DFT results

We ran r2SCAN+rVV10 on wurtzite ZnO alloyed with Cd at 25% of the cation sites ((0001) film, in-plane biaxial strain -1%, a single quasi-random Zn36Cd12O48 configuration) and found that its mean in-plane stress (positive if tensile) is -1.7 GPa.
When tetragonal (P42/nmc) ZrO2 with La on 6.25% of the cation sites and Nb on 6.25% of the cation sites (clamped to the polar phase's (001) plane at 0% biaxial strain, in its own lowest orientation, one quasi-random Zr28La2Nb2O64 cell) is calculated with r2SCAN+rVV10, the mean in-plane stress (positive if tensile) is 1.0 GPa.